We ran r2SCAN meta-GGA on tetragonal Sc4PtAg3 (space group P4/mmm) and found that its states at Fermi level with spin-orbit coupling is 0.66 per eV per atom.

We ran r2SCAN meta-GGA on rhombohedral Zr2SbAs (space group R3m) and found that its states at Fermi level with spin-orbit coupling is 0.10 per eV per atom.

We ran r2SCAN meta-GGA on MnFeNiSn (space group F-43m) and found that its states at Fermi level with spin-orbit coupling is 0.44 per eV per atom.

We ran r2SCAN meta-GGA on tetragonal LaPdPtAl2 (space group P4/nmm) and found that its states at Fermi level with spin-orbit coupling is 0.62 per eV per atom.

We ran r2SCAN meta-GGA on Ca2VPt7P3 (space group I-4m2) and found that its states at Fermi level with spin-orbit coupling is 0.40 per eV per atom and its cohesive energy with spin-orbit coupling is 5.14 eV/atom.

We ran r2SCAN meta-GGA on orthorhombic Sr3Sn5 (space group Cmcm) and found that its states at Fermi level with spin-orbit coupling is 0.41 per eV per atom.

We ran r2SCAN meta-GGA on tetragonal MgMn2Pt9 (space group P4/mmm) and found that its states at Fermi level with spin-orbit coupling is 0.79 per eV per atom and its cohesive energy with spin-orbit coupling is 5.07 eV/atom.

When orthorhombic DyPtGe (space group Pnma) is calculated with r2SCAN meta-GGA, the states at Fermi level with spin-orbit coupling is 0.40 per eV per atom.

When La2InSn8 (space group P4/mmm) is calculated with r2SCAN meta-GGA, the states at Fermi level with spin-orbit coupling is 0.52 per eV per atom.

When orthorhombic CaAu4Sn5 (space group Immm) is calculated with r2SCAN meta-GGA, the states at Fermi level with spin-orbit coupling is 0.40 per eV per atom.

We ran r2SCAN meta-GGA on tetragonal HfTi5Zn4 (space group P4/mmm) and found that its states at Fermi level with spin-orbit coupling is 0.59 per eV per atom and its cohesive energy with spin-orbit coupling is 3.69 eV/atom.

When tetragonal Ba2HfNbN4 (space group P4mm) is calculated with r2SCAN meta-GGA, the states at Fermi level with spin-orbit coupling is 0.49 per eV per atom.

When Sc5In2Te2 (space group Cmce) is calculated with r2SCAN meta-GGA, the states at Fermi level with spin-orbit coupling is 0.44 per eV per atom.

When monoclinic RbCaPu2Cl8 (space group P2/m) is calculated with r²SCAN+rVV10, the states at Fermi level with spin-orbit coupling is 0.71 per eV per atom.

We ran r2SCAN meta-GGA on trigonal Hf3VC2As2 (space group P3m1) and found that its states at Fermi level with spin-orbit coupling is 0.39 per eV per atom.

When tetragonal Fe5RhIr2 (space group I4/mmm) is calculated with r2SCAN meta-GGA, the states at Fermi level with spin-orbit coupling is 0.32 per eV per atom and the cohesive energy with spin-orbit coupling is 5.32 eV/atom.

We ran r2SCAN meta-GGA on orthorhombic Pt2GaSi (space group Pmmn) and found that its states at Fermi level with spin-orbit coupling is 0.32 per eV per atom.

We ran r2SCAN meta-GGA on orthorhombic Sc3Au9Zn2 (space group Immm) and found that its states at Fermi level with spin-orbit coupling is 0.45 per eV per atom.

We ran r2SCAN meta-GGA on Pd4Cu5Au (space group P4/mmm) and found that its states at Fermi level with spin-orbit coupling is 0.29 per eV per atom.

We ran r2SCAN meta-GGA on tetragonal CaIrPtSi2 (space group P4/nmm) and found that its states at Fermi level with spin-orbit coupling is 0.39 per eV per atom and its cohesive energy with spin-orbit coupling is 5.60 eV/atom.

We ran r²SCAN+rVV10 on monoclinic Ba3IrCl2 (space group C2/m) and found that its states at Fermi level with spin-orbit coupling is 0.66 per eV per atom.

When NaNpPd2P2 (space group P-3m1) is calculated with r2SCAN meta-GGA, the states at Fermi level with spin-orbit coupling is 0.44 per eV per atom.

When monoclinic Ca2YHfBi4 (space group P2/m) is calculated with r²SCAN+rVV10, the states at Fermi level with spin-orbit coupling is 0.25 per eV per atom.

We ran r²SCAN+U on trigonal Ac3Zn2MnO9 (space group P-3m1) and found that its states at Fermi level with spin-orbit coupling is 0.10 per eV per atom.